First-principles data

At the TASK level, H interstitial near the m-HfO$_2$(001)/a-SiO$_2$ interface (3.4 Å into the amorphous SiO2 from interface 2, bonded to 1 O at charge +1, bonded to 1 Si at charge -1) (remark: one site in one model; a metastable level in HSE06; the same calculation in HSE06 missed its lab check) shows a transition level above valence band of monoclinic HfO2 (0/-1) of 2.09 eV.